the reaction Ru(tmm)* + O* → Ru(CH2C(CH)CH2)* + OH* on Ru(0001), tmm: trimethylenemethane by rev-vdW-DF2 (remark: this method puts whole depositions too far uphill) → ΔE_rxn (species adsorbed separately) 0.33 eV
Si-doped m-Hf0.5Zr0.5O2 (P21/c), 6.25 cat% Si, in-plane lattice fixed to the polar phase's (111) plane at -1% biaxial strain, most stable orientation of this phase, one Hf15Zr15Si2O64 special quasirandom structure by DFT-PBEsol (remark: not checked against measurements; the monoclinic phase is strongly distorted) → calculated band gap (counting any defect levels) 4.07 eV
Dy-doped orthorhombic Pbcn HfO2 with 6.25% of cation sites doped and charge-compensating O vacancies on 1.56% of O sites, cell and ions relaxed to zero stress, single Hf30Dy2O63 SQS cell by DFT-PBEsol (remark: not checked against measurements) → shortest cell edge in the pseudocubic setting 4.956 angstrom, intermediate pseudocubic lattice parameter 5.201 angstrom, longest pseudocubic axis 5.662 angstrom
amorphous InGaZnO4 with a low mass density of 5.53 g cm⁻³, O atom (bonded to 1 In and 3 Zn; 3.17 Å from the defect) at an O vacancy holding one H (charge +1; as H on metal; the missing O was bonded to 1 Ga and 2 Zn; nearest metals Ga at 1.7 Å, Zn at 1.8 Å, Zn at 2.4 Å, Zn at 3.3 Å and Zn at 3.4 Å) by DFT-r2SCAN (remark: such values missed their lab check; a learned potential made the glass) → C_Q(¹⁷O) 2.96 MHz, EFG tensor asymmetry 0.80
gas-phase formation of AlHF2 and SiHCl2F from AlF3 and SiH2Cl2 via ligand exchange by PBE0-D3(BJ)//ωB97X-D3(BJ) (remark: not checked against measurements) → activation enthalpy ΔH‡ at 298 K for the singlet pathway from isolated reactants 23.3 kJ mol⁻¹
(010) 180° domain wall in orthorhombic Pca21 Hf0.964La0.018Ta0.018O2, opposite tetragonal pattern on the two sides, polar layers in registry, local Pbca structure, one random alloy configuration, 168-site supercell by HSE06 on r²SCAN+rVV10 geometries (remark: not checked against measurements; its three steps pass no La) → mean barrier for the wall to move one step, held flat (with oxygen crossing the cation plane) 318 mJ/m²
amorphous In-Ga oxide (In:Ga = 1:1), O atom (bonded to 2 In and 1 Ga; 3.68 Å from the defect) at interstitial H (charge +1; as a hydroxyl; nearest metals Ga at 2.4 Å, In at 2.7 Å, Ga at 2.8 Å, In at 2.9 Å and In at 3.1 Å) by DFT-r2SCAN (remark: not checked against measurements; a learned potential made the glass; includes a lasting rearrangement of the glass; without the cell's charged background, about 0.2 eV higher per unit of positive charge; with the core hole its sign may differ) → initial-state ΔBE(O 1s) vs. the O mean in the defect-free film -0.51 eV, O 1s binding energy shift without final-state effects, relative to the same atom in the absence of the defect -0.10 eV
PO adsorbed on Si-terminated NiSi2(111) by RPBE//rev-vdW-DF2 (remark: the same calculation in rev-vdW-DF2 missed its lab check) → formation energy referenced to gas-phase H2O, PH3 and H2 -0.50 eV